{"formula": "CdHgZnSe3", "sg": "Cc", "xc": "vdW-DF-C09", "remark": "doubtful: it includes the strain energy of another functional's geometry", "energy of mixing from Cd2ZnSe3 and Hg2ZnSe3 in the Imm2 structure [meV/atom]": 1.053}